Calculated properties

Calculations on S as a dilute alloying solute in rhombohedral Ti<sub>5</sub>Sn<sub>2</sub>N<sub>3</sub> [R-3m] with r2SCAN meta-GGA yield an enthalpy of solution of S substituting for N of -1.31 eV, a solution energy of S on the N site at saturation of 1.41 eV and a volume change per S atom substituting for N of 11.7 Å^3.
Calculations on S as a dilute alloying solute in rocksalt manganese mononitride [Fm-3m] with r2SCAN meta-GGA yield an enthalpy of solution of S substituting for N of 0.84 eV, a solution energy of S on the N site at saturation of 2.50 eV and a volume change per S atom substituting for N of 12.9 Å^3.
Calculations on a dilute S solute in ScHf2N2 [Immm] with r2SCAN meta-GGA yield an enthalpy of solution of S substituting for N of -2.16 eV, a solution energy of S on the N site at saturation of 1.51 eV and a volume change per S atom substituting for N of 11.1 Å^3.